DFT results

According to RPBE//rev-vdW-DF2, the reaction MoO2(acac)2(g) + 1/2 N2O(g) → Mo(s) + 7/2 CH3CHO(g) + 3 CO(g) + 1/2 N2(g) (acac: acetylacetonate) (remark: this method missed its lab check, putting depositions too far uphill) has an electronic reaction energy of 3.98 eV, a reaction free energy with each gas at 1 bar (200 °C) of -0.89 eV, a reaction free energy with each gas at 1 bar (300 °C) of -1.80 eV and a reaction free energy with each gas at 1 bar (400 °C) of -2.70 eV.

At the RPBE on rescaled r2SCAN geometries level, a suspended (111)-oriented film, 1.86 nm in thickness, of Cu (copper) (Fm-3m, cubic) (9 atomic layers, with 9 F atoms/nm² adsorbed in an ordered layer on the top face) (remark: not checked against measurements) shows an adsorption energy per F atom (against ½ F2, negative if bound, without zero-point energy) of -2.44 eV.

According to r2SCAN+rVV10, the etch step *RuF + *F → RuF2(g) (the Ru is an adatom, and takes F from the terrace) on Ru(0001) at a terrace loading of 1.0 F/nm² (1.01 nm² cell) has a zero-point correction to the activation barrier of -0.01 eV.

According to PBEsol, the band of the symmetric C-H stretch of CH3 bonded to N (4 modes per cell) at the reacting site before the step O-Hf(C5H5)(NMe2)2* → O-HfH(C5H5)(NMe2)* + MeN=CH2 (earlier: HfCp(NMe2)3 binds at O-H and loses NMe2 as HNMe2) on OH-terminated α-cristobalite SiO<sub>2</sub>(101) with 4.9 single Si-OH groups per nm² (1.6 nm² cell) (remark: such values missed their lab check in r2SCAN+rVV10) has a harmonic wavenumber (intensity-weighted mean) of 2887 cm-1.

According to r2SCAN ΔSCF on r2SCAN+rVV10 geometries, a surface O atom (bonded to 3 Ga; 4.1 Å below the adsorbate-free surface's top heavy atom) beside intact adsorbed AlCl3 on a-InGaZnO<sub>4</sub> with OH coverage of 6.9 nm⁻² (coverage 0.86 per nm²) (remark: its lab check passed, but had no case like this; one small patch, and a learned potential made the glass; the surface is metastable, as it has a lower form; a bond of the surface opens) has a core-level O 1s binding energy (from the vacuum level of the adsorbate-free surface, calibrated to one measured line) of 535.63 eV, a core-level O 1s binding-energy shift (relative to the substrate's own line) of 1.08 eV, an initial-state part of the O 1s shift (relative to the substrate's own line) of 0.93 eV and a final-state (screening) part of the O 1s shift (relative to the substrate's own line) of 0.15 eV.

According to HSE06, S on Si's site next to interstitial O in diamond cubic Si (Fd-3m) (charge +1, spin 1/2, about C1 symmetry, nucleus: Si with 4 Si at 2.35 to 2.36 Å, 5.78 Å from the atom with the most spin) (remark: the isotropic part lacks core polarization) has a principal ²⁹Si hyperfine value (smallest in size) of -25.4 MHz, a principal ²⁹Si hyperfine value (middle in size) of -25.9 MHz and a principal ²⁹Si hyperfine value (largest in size) of -31.3 MHz.

According to r2SCAN+rVV10, rutile TiO<sub>2</sub> with 2 Ti replaced by Y and 1 by Mo in a supercell of 8 formula units (lowest arrangement found, stress-free, space group Imm2, the ideal rutile cell's axes a ≤ b) (remark: not checked against measurements; undoped rutile TiO2 comes out much too soft; includes local shifts around the defects) has a mean polar displacement of Ti along a of 0.045 Å, a mean polar displacement of Ti along b of 0.045 Å and a mean polar displacement of Ti along c of 0.000 Å.

According to optB88-vdW on rev-vdW-DF2 geometries, an ordered monolayer of the alcohol C4H10O (R-OH → RO* + H*, R = butyl, H* on a surface anion) on HfO<sub>2</sub>(-111) (monoclinic, clean surface) (4.58 molecules per nm², 2 per cell) (remark: not checked against measurements; protons moved, so the layer isn't quite the equation's product) has a reaction energy per molecule (from the uncoated surface and the gas, negative if favourable) of -1.88 eV.